Compound; Symmetry; Case; Functional; Remark; Result
α-cristobalite SiO2(101) with 4.9 single silanols per nm²; -; etch step (*CH2)SiF3 + HF(g) + NH3(g) → *CH3 + NH3(g) + SiF4(g) (HF breaking the last Si-C back bond, with NH3 as the proton's relay), 1.63 nm² cell; rev-vdW-DF2//r2SCAN+rVV10; "r2SCAN+rVV10 missed its lab check on barriers; a barrierless path may exist; a higher saddle may lie on the way; a proton is already shared or passed in the adsorbed state; the saddle covers only a later part of the step"; activation barrier (from the adsorbed state) 1.54 eV
bare Nb(110); -; ordered monolayer of the carboxylic acid C7H6O2 (R-COOH → RCOO* + ½ H2, R = phenyl), 4.34 molecules per nm², 2 per cell; r2SCAN+rVV10 on rev-vdW-DF2 geometries; "this kind of calculation missed its lab check; such changes were mostly too negative; a carboxylate has bent over, and binds through its carbon too"; change in work function on coating -1.31 eV
reaction of [Zr(C₂H₃O₂)(OH)(H₂O)₅]²⁺ with C₂H₄O₂ in water to give [Zr(C₂H₃O₂)₂(H₂O)₄]²⁺ and 2 H₂O; -; ligand, in any protonation state: acetate; ωB97M-V/SMD//B3LYP-D4 with 12 explicit outer waters; not checked against measurements, and ωB97M-V/SMD's mean absolute error on binding constants is 2.5 log units; "log10 of the equilibrium constant at 25 °C 1.6; standard Gibbs energy of reaction at 25 °C -9.0 kJ/mol"
alpha-Al₂O₃; -; Zn–C complex (Zn_Al–C_Al), charge +3, spin 3/2, about C3 symmetry; PBEsol on HSE06 geometries; "a state with opposed spins is lower; the ground state is unsure"; "net spin on all the Al atoms -0.01 electrons; net spin on all the C atoms 0.00 electrons; net spin on all the O atoms 3.01 electrons; net spin on all the Zn atoms 0.00 electrons"
H-precovered InN(0001); -; "reaction H2O(g) + H* → OH* + H2(g) (exchange with a surface group; the molecule's H atom bonds to the surface group's H atom, and the rest of the molecule stays on the surface) at a surface In atom, H on three top atoms in four, 1.30 nm² cell"; r2SCAN+rVV10; -; "H-H distance at the transition state (a bond that the reaction forms) 0.82 Å; O-H distance at the transition state (a bond that the reaction breaks) 1.66 Å; In-H distance at the transition state (a bond that the reaction breaks) 2.13 Å; lower bound on the transition state's imaginary frequency 241 cm-1"
interstitial H near the interfaces of ZrO₂ over SiO₂ on Si(001); -; 0.7 Å into the amorphous SiO2 from interface 2, the first interface of SiO2 with ZrO2, bonded to 1 O at charge +1, bonded to 2 Zr at charge -1; HSE06 hybrid DFT; "one site in one model; one charge is only metastable; the H stays a proton, with its electrons on the stack's own atoms; its depth differs with its charge; this method missed its lab check; includes rebonding"; mass-weighted displacement ΔQ between the charge states (0/-1) 8.3 amu^½ Å
substitutional Te on the Se site of freestanding single-layer Janus WSSe (2H phase); -; -; dielectric-dependent range-separated hybrid r2SCAN; -; "most stable charge with Fermi level in mid gap 0.00 e; only stable charge 0.00 e"
CH₃NH on Al/Cu-terminated η2-CuAl(001) (axis setting b < c < a); -; -; rev-vdW-DF2; this method missed its lab check; formation energy (against CH4(g), NH3(g) and H2(g)) -0.32 eV
bare WC(0001), ending in W; -; ordered monolayer of the phosphonic acid C8H19O3P (R-PO(OH)2 → RPO3H* + ½ H2, R = octyl), 4.55 molecules per nm², 1 per cell; optB88-vdW on rev-vdW-DF2 geometries; not checked against measurements; reaction energy per molecule (from the uncoated surface and the gas, negative if favourable) -3.89 eV
Si0.5Ge0.5(100)-(2×1), with one Cl on each dimer atom; -; "Al atom (in C4H10Al; bonded to 2 C, and to Cl of the surface) of reacted AlEt3 (split into C4H10AlCl (with Cl from the slab, with no bond to the surface) and C2H5 (on Si)), coverage 0.82 per nm²"; r2SCAN+rVV10; "one random arrangement of the alloy; other products may be lower"; "bond length Al-C 1.96 Å; bond length Al-Cl (to the surface) 2.14 Å; height above the adsorbate-free surface's top heavy atom 2.3 Å"
gaseous SbH2Br; -; name: bromodihydridoantimony; binary-encounter-Bethe (BEB) theory on G0W0 levels//ωB97X-D3(BJ); not checked against measurements; "electron-impact ionization rate coefficient (Maxwellian electrons, kT = 2 eV) 4.2e-16 m³/s; electron-impact ionization rate coefficient (Maxwellian electrons, kT = 3 eV) 3.3e-15 m³/s; electron-impact ionization rate coefficient (Maxwellian electrons, kT = 5 eV) 1.9e-14 m³/s; electron-impact ionization rate coefficient (Maxwellian electrons, kT = 10 eV) 8.8e-14 m³/s"
amorphous InGaZnO_x (In/Ga/Zn molar ratio 1/4/1); -; O atom (neighbours Ga at 1.80 Å (which has 4 O), Ga at 1.85 Å (4 O), Ga at 1.93 Å (5 O)), defect-free, quenched sample 7; HSE06 ΔSCF on r2SCAN geometries; "not checked against measurements; a learned potential made the glass"; core-level O 1s binding-energy shift (relative to its element's mean in the defect-free film) 0.80 eV
zinc-blende CdTe; -; interstitial Pd atom (Pdᵢ); r2SCAN+rVV10; "the spin is unsure; a lower state may be missing"; "unpaired electrons (charge +1) 1; unpaired electrons (charge 0) 0.0; local moment on the Pd atom (charge +1, in its PAW sphere) 0.26 μB"
tantalum substituted for titanium at the (131) twin boundary in C54-structured TiSi₂; -; substituting for Ti 1.3 Å from the boundary plane, one solute atom per 0.73 nm², with a the shortest axis and c the longest; r2SCAN meta-GGA; not checked against measurements; segregation energy from a substitutional site in bulk TiSi2 (negative if bound) 0.19 eV
hydroxylated m-ZrO₂(1̄11) surface with 4.5 nm⁻² of bridging OH; -; "reaction O-Ti(OiPr)3* + H2O → O-Ti(OH)(OiPr)2* + iPrOH (co-reactant's ligand exchange; following O-H* + Ti(OiPr)4 → O-Ti(OiPr)3* + iPrOH; the grafted Ti is bonded to two O of the surface), 1.33 nm² cell"; HSE06-D3(BJ)//r2SCAN+rVV10; -; "calculated gap of the thin slab with its surface states (before the step) 5.37 eV; highest occupied level of the slab (before the step, relative to vacuum) -6.80 eV; lowest unoccupied level of the slab (before the step, relative to vacuum) -1.43 eV; calculated gap of the thin slab with its surface states (at the transition state) 4.79 eV; calculated gap of the thin slab with its surface states (after the step, with any gaseous product gone) 5.39 eV; highest occupied level of the slab (after the step, with any gaseous product gone, relative to vacuum) -6.94 eV"
the gas-phase dissociative electron attachment e⁻ + Fe(CO)3(OH2) → Fe(CO)3⁻ + H2O; -; -; CCSD(T)//ωB97X-D3(BJ); "not checked against measurements; some of this molecule's thresholds have a large triples correction; spin-contaminated; a ground state's spin is unsure"; thermochemical threshold energy at 0 K -0.85 eV
Al(CH3CH(CH2)CH3)3 adsorbed on Al-terminated RuAl(100) precovered with 1.9 acac per nm²; -; 1.61 nm² cell, acac: acetylacetonate; rev-vdW-DF2; -; "shortest bond from adsorbate C to surface Al 2.53 Å; longest Al-C bond length within the adsorbate 2.09 Å; longest C-C bond length within the adsorbate 1.54 Å"
hydroxylated rutile SnO₂(110) with 4.7 terminal and 4.7 bridging OH groups per nm²; -; "reaction O-H* + O-SnI3* → (O)2SnI2* + HI (later ligand exchange; following O-H* + SnI4 → O-SnI3* + HI; the grafted Sn is bonded to one O and one OH of the surface), 1.29 nm² cell"; r2SCAN+rVV10; sensitive to the slab's thickness; length of the new Sn-O bond in the product 1.97 Å
Ia-3 phase of In₂O₃ with iodine incorporated at 2.08% of its oxygen sites (9.5×10²⁰ dopants per cm³); -; periodic array of neutral dopants, at the undoped r2SCAN lattice, no spin-orbit coupling; LAK on r2SCAN geometries; not checked against measurements; Fermi level above the conduction band edge 1.153 eV
product complex of the vapor-phase ligand redistribution SnH₂Cl₂ + AlH₃ → SnH₃Cl + AlH₂Cl; -; singlet; PBE0-D3(BJ)//ωB97X-D3(BJ); not checked against measurements; enthalpy at 298 K relative to the separated reactants -138.4 kJ/mol
zinc-blende InP; F4̄3m; vacancy–N complex (V_P–N_P), charge +3, atom: N with 4 In at 2.16 to 2.29 Å, part of the defect; HSE06 ΔSCF on r2SCAN geometries; "such values missed their lab check; one k-point can split like atoms by about 0.3 eV"; core-level N 1s binding-energy shift (relative to N on P's site at charge 0) 0.81 eV
amorphous Ni5Al3; -; melt-quenched, begun with parallel moments; r2SCAN on PBEsol geometries; "this functional tends to overestimate metals' moments; a learned potential made the glass"; "density of states at the Fermi level 0.58 states/(eV atom); energy above the Cmmm crystal 0.182 eV/atom"
Ag interstitial in a-Si₄O₅N₂; -; charge +2, Fermi level at mid-gap, mean over cells' lowest sites; DD-PBE0 on r2SCAN geometries; "not checked against measurements; a learned potential made the glass; charge or spin leaves the guest in some cells"; solution energy (against a free Ag atom) 2.01 eV
β-Si₃N₄(0001) with Cl and NH coverages of 6.0 and 6.0 nm⁻²; -; "etch step (*N)2SiCl2 + HF(g) → (*N)SiCl2F + *NH (HF breaking the Si-N back bond; once the site has reacted with 1 HCl; the site also has a dative bond to *NH2), 1.50 nm² cell"; r2SCAN+rVV10; one edge is a state of the slab's back; "highest occupied level of the slab (before the step, relative to vacuum) -6.60 eV; lowest unoccupied level of the slab (before the step, relative to vacuum) -2.32 eV"